Calculated properties

At the r2SCAN level, a Ga atom (bonded to 4 O; 3.43 Å from the defect) at an O vacancy (charge +2; the missing O was bonded to 2 Ga and 2 Zn; nearest metals Ga at 2.2 Å, Ga at 2.4 Å, Zn at 2.5 Å, Zn at 2.8 Å and Ga at 3.4 Å) in amorphous Ga-Zn-O with Ga:Zn = 5:1 (remark: not checked against measurements; a learned potential made the glass; without the cell's charged background, about 0.2 eV higher per unit of positive charge; with the core hole its sign may differ) shows an initial-state gallium 1s core-electron binding energy minus its mean value in the film without defects of 0.69 eV and an initial-state contribution to the Ga 1s binding energy shift, referenced to the same atom with no defect present of 0.58 eV.

According to optB88-vdW//rev-vdW-DF2, the reaction MoO2(acac)2* + O* → MoO2(acac)* + CH3C(O)2CHC(CH3)O* on Mo(111) (acac: acetylacetonate) (remark: this method puts whole depositions too far uphill) has a ΔE_r (each adsorbed species calculated separately) of -0.44 eV.

At the HSE06 ΔSCF on r2SCAN+rVV10 geometries level, a C atom (in C2H8NSi; bonded to 2 H, N and C) of the adsorbed product of the step O-SiH2(NEt2)* → O-SiH2(NHEt)* + CH2=CH2 (earlier: SiH2(NEt2)2 binds at O-H and loses NEt2 as HNEt2) on SiO2 (amorphous, 4.1 surface OH per nm²) (surface coverage 0.69 nm⁻²) (remark: not checked against measurements; one small patch, and a learned potential made the glass; the surface is metastable, as it has a lower form; the product may have lower forms) shows a C 1s CLS relative to the free SiH2(NEt2)2 molecule, C bound to 2 H, N and C of 0.37 eV.

At the ωB97M-V/C-PCM//B3LYP-D4 level, the aqueous cleavage of the Si-O bond of Si(OH)-O at a corner of the cube Si8O12, whose other corners bear H (a cluster model of SiO2) by F⁻ (3 added explicit waters, c(etchant) = 1 mol/L, along the associative path) (remark: this method missed its lab check) shows a largest free energy barrier at 25 °C measured from the reactants or any preceding minimum of 58.1 kJ/mol and a log10 of the reaction rate per bond in 1/s from the Eyring equation at 25 °C with 1 M etchant of 2.6.

At the PBEsol level, the band of the Ga-O stretch of OH bonded to Ga (4 modes per cell) at the reacting site after the step O-H* + MoO2Cl2 → O-MoO2Cl* + HCl on GaAs(110) surface with each top-layer Ga capped by one OH and each top-layer As by one H (1.4 nm² surface cell) (remark: the product may have lower forms) shows a harmonic vibrational frequency (intensity-weighted average) of 614 cm-1.

At the r2SCAN+rVV10 level, antipolar Hf0.5Zr0.5O2 (orthorhombic, Pbca, No. 61) with site occupancies of 6.25% Al (cation) and 3.12% F (anion) (zero pressure, one Hf15Zr15Al2O62F2 SQS) shows a Bader charge of Al (average) of 2.60 e, a Bader charge of Hf (average) of 2.73 e, a Bader charge of Zr (average) of 2.69 e, a Bader charge of O (average) of -1.37 e and a Bader charge of F (average) of -0.87 e.

According to r2SCAN molecular dynamics, the recoil ejection of OH from the surface of monoclinic HfO2(-111), initially bare, with 0.8 HBr per nm² added (whole OH group kicked along the outward surface normal, 2 O–Hf bonds to the surface, group's O atom 1.11 Å below the topmost atom, 1.31 nm² cell, 0 K) (remark: not checked against measurements) has an estimated outward kinetic energy E_k retained by OH after ejection by a recoil of 7.527 eV of 0.26 eV and an estimated outward kinetic energy E_k retained by OH after ejection by a recoil of 9.323 eV of 2.29 eV.

At the ωB97X-D3(BJ) level, gaseous La(NCO)3⁺ (doublet, cation of: tris(isocyanato)lanthanum) shows a shortest La–N bond length (central atom to ligand) of 2.208 Å, a largest La–N separation between centre and ligand of 2.357 Å, a minimum bond angle θ(N–La–N) of 62 degrees and a largest ∠N–La–N of 110 degrees.

According to r2SCAN+rVV10, antipolar o-HfO2 (Pbca) with 12.5% Al cation substitution compensated by 3.12% vacancies on the O sublattice (in-plane cell vectors of the polar phase's (001) plane scaled by 0% biaxial strain, own orientation of lowest energy, one special quasi-random Hf28Al4O62 cell) has a crystal volume per cation-sublattice site of 32.52 Å3 and a mean of the two in-plane normal stresses (positive in tension) of 4.3 GPa.

At the transition-state theory on ωB97M-V//r2SCAN+rVV10 level, the ligand transfer F* + SOCl2 → Cl* + SOFCl, which hands Cl to a top La atom (originally bonded to 9 F) on LaF3(0001) (1.33 nm² cell) (remark: r2SCAN+rVV10 missed its lab check on barriers; a lower path may exist) shows a log10 r (r in s⁻¹ per free site) from the gas phase at 1 Torr, 150 °C of -10.9, a log10 r (r in s⁻¹ per free site) from the gas phase at 1 Torr, 250 °C of -8.6, a log10 r (r in s⁻¹ per free site) from the gas phase at 1 Torr, 350 °C of -7.0, a log10 k_ads→TS (s⁻¹) at 150 °C, adsorbed state as reactant of -7.6, a log10 k_ads→TS (s⁻¹) at 250 °C, adsorbed state as reactant of -3.7 and a log10 k_ads→TS (s⁻¹) at 350 °C, adsorbed state as reactant of -1.0.

According to rev-vdW-DF2, the band of the C-H stretch of CH bonded to three Si (one mode per cell) at the reacting site before the step Cl* + H* → HCl(g) (at the two atoms of one dimer (Si-Cl and C-H)) on otherwise pristine 2×1-reconstructed silicon (001) surface (2.4 nm² surface cell) has a harmonic vibrational frequency of 2912 cm-1.

According to r2SCAN+rVV10, a polar o-phase (Pca21) ZrO2 (110) film with 8 layers of metal ions and vacuum on both sides (polar c axis, 3 O replaced with F (2 F per O) on each face of a 37 Å² surface cell) (remark: not checked against measurements; it may have no barrier to the lower form; only metastable) has a mean Bader charge of the cations in cation layer 1, counted inward from the surface and averaged over the two faces of 2.75 e, a mean Bader charge of the cations in cation layer 2, counted inward from the surface and averaged over the two faces of 2.72 e, a mean Bader charge of the cations in cation layer 3, counted inward from the surface and averaged over the two faces of 2.70 e and a mean Bader charge of the cations in cation layer 4, counted inward from the surface and averaged over the two faces of 2.68 e.

According to rev-vdW-DF2, gaseous Dy(C17H29)2(BH4) (C17H29 has SMILES CC(C)(C)c1cc(C(C)(C)C)[c-](C(C)(C)C)c1) (from the crystal structure (C2/c, Z = 2, primitive cell)) has a dipole moment μ of 3.82 D, a mean Dy-C bond length of 2.676 Å and a mean Dy-B bond length of 2.672 Å.

According to PW6B95-D3(BJ)//ωB97X-D3(BJ), the gas-phase abstraction Sc(Me-amd)Cp2 + H → Sc(CH3NC(CH2)NCH3)Cp2 + H2 (Me-amd: N,N'-dimethylacetamidinate) (remark: the same calculation in ωB97M-V missed its lab check on activation energies) has an enthalpic barrier at 298 K from infinitely separated reactants along the doublet reaction path of 21.0 kJ/mol.

At the transition-state theory on HSE06-D3(BJ)//r2SCAN+rVV10 with a ωB97M-V cluster correction level, the etch step (*Ge)(*Si)SiF2 + HF(g) + H2O(g) → (*Ge)SiF3 + *SiH + H2O(g) (HF breaking the Si-Si back bond, with H2O as the proton's relay; once the site has reacted with 1 HF) on Si0.5Ge0.5(100)(2×1) with two H per dimer (one on each atom) (reacting Si with initial Si–F 1.60, 1.61 Å, Si–Si 2.35 Å and Si–Ge 2.39 Å, 2.35 Å bond cleaved, 1.22 nm² supercell) (remark: r2SCAN+rVV10 missed its lab check on barriers; a lower path may exist; one random arrangement of the alloy) shows a log10 of the elementary-step rate constant in s⁻¹ from the adsorbed state at T = 25 °C of -11.7, a log10 of the elementary-step rate constant in s⁻¹ from the adsorbed state at T = 250 °C of -2.1 and a log10 of the elementary-step rate constant in s⁻¹ from the adsorbed state at T = 600 °C of 2.9.

According to r2SCAN, an In atom (with a share of the trapped electrons; neighbours O at 2.09, 2.18, 2.38 and 2.40 Å; nearest metal Zn at 2.88 Å; 1.54 Å from the defect) at an O vacancy (charge 0; the missing O was bonded to 1 In, 1 Ga and 2 Zn; nearest metals In at 1.5 Å, Zn at 1.8 Å, Ga at 2.0 Å, Zn at 2.5 Å and Ga at 3.6 Å) in amorphous 1:3:2 indium-gallium-zinc oxide (remark: a learned potential made the glass) has a n_s(defect) − n_s(no defect) within the same atom's sphere of 0.16.

At the r2SCAN level, a V_O carrying 2 extra H atoms near the amorphous SiO2/orthorhombic Hf0.5Zr0.5O2(100) interface (offset 5.9 Å from interface no. 1 toward the interior of the orthorhombic Hf0.5Zr0.5O2) (remark: one site in one model; a broken-symmetry spin state; not checked against measurements) shows an E_b relative to 2 free H atoms (positive if bound), at fixed charge q = -2 of 5.95 eV.

According to rev-vdW-DF2, a single V atom adsorbed on monolayer 1T-HfS2 (remark: the same calculation in r2SCAN+rVV10 missed its lab check on metal adatoms) has an adsorption energy referenced to the isolated gas-phase atom (negative if bound) of -3.890 eV.

According to r2SCAN, an O atom (bonded to 1 In and 2 Zn; 3.14 Å from the defect) at an O vacancy (charge +2; the missing O was bonded to 2 In and 1 Ga; nearest metals In at 2.1 Å, In at 2.4 Å, Ga at 2.8 Å, Ga at 3.1 Å and Zn at 3.3 Å) in amorphous In-Ga-Zn oxide (In:Ga:Zn = 2:3:1) (remark: such values missed their lab check; a learned potential made the glass; includes a lasting rearrangement of the glass; the sign means little, as η is near 1) has a C_Q(¹⁷O) of -5.22 MHz and an EFG asymmetry parameter η of 0.91.

According to ωB97M-V/SMD//B3LYP-D4, the oxidation of the Si-Si bond in the silicon cluster model Si(SiH3)(OH)2-SiH3 by H2O2 in aqueous solution (extra explicit H2O: 4, etchant: 1 mol/L, reaction type: multistep oxidation) (remark: this method missed its lab check) has a gas-phase electronic energy term in the Gibbs free energy barrier ΔG‡ at 25 °C of 36.5 kJ/mol, a continuum solvation contribution to the Gibbs energy of activation at 25 °C of -3.8 kJ/mol, a zero-point component ΔE_ZPE of the Gibbs activation energy at 25 °C of 0.8 kJ/mol, a thermal contribution to the activation enthalpy (excluding zero-point energy) at 25 °C of -2.1 kJ/mol and an entropic barrier −TΔS‡ at 25 °C of 57.9 kJ/mol.

According to rev-vdW-DF2, Ru(C6H6)(chd) adsorbed on Al/Ru-terminated RuAl(110) (chd: 1,3-cyclohexadiene) (remark: this method missed its lab check) has a ΔE_ads (negative for stable adsorption) of -1.12 eV and a formation energy (reference species: Ru(s), CH4(g), H2(g)) of 12.64 eV.

According to optB86b-vdW on r2SCAN geometries, vacancy-mediated migration of Bi in hexagonal TiB2 [P6/mmm] (at a Ti lattice site with a paired Ti vacancy, rich limits bounded by the pure elements or by spontaneously forming vacancies, no competing compounds included) (remark: the same calculation in r2SCAN missed its lab check; may not be converged with the cell's size; an upper bound; diffusion in real samples may be far faster) has a diffusion activation energy at the equilibrium vacancy concentration under Ti-rich conditions of 10.04 eV and a diffusion activation energy at the equilibrium vacancy concentration under B-rich conditions of 6.75 eV.

According to harmonic transition-state theory on RPBE//rev-vdW-DF2, the reaction Ti(N(CH3)2)2Cl2* → Ti(N(CH3)2)Cl2* + N(CH3)2* on Si-terminated C49-TiSi2(021) (axes a < c < b) (remark: the reactant is unbound in this method, so this means little) has a log₁₀ of the forward rate constant k_f (s⁻¹) at 200 °C of 8.5, a log₁₀ of the forward rate constant k_f (s⁻¹) at 300 °C of 9.3 and a log₁₀ of the forward rate constant k_f (s⁻¹) at 400 °C of 9.8.

At the rev-vdW-DF2 level, SiHOC(CH3)(CHC(CH3)(O))* → SiH* + acac* on Pt(111) (acac: acetylacetonate) shows a d(O–Si) at the transition state for the bond being cleaved of 2.46 Å, a transition-state imaginary-mode wavenumber with immobile slab atoms, sign dropped of 55 cm-1, a total net Bader charge of the adsorbed species in the TS geometry of 1.26 e and an E_ZPE(TS) − E_ZPE(IS) of -0.05 eV.